Compound, Space group, Case, Theory, Theoretical minimum direct band gap [eV]
ordered Cd₀.₅Zn₀.₅Se₀.₇₅Te₀.₂₅(11-20) slab, R3m, 8.4 Å thick, DFT-HSE06, 2.279
SrSiO3, Pna21, "(010) surface, 11.3 Å film", DFT-PBEsol, 4.004